DFT results

Formula	Space group	Theory	Site-averaged Mn spin moment (incl. induced contributions) [Bohr magnetons]
MnOF	Imma, no. 74	r²SCAN	3.93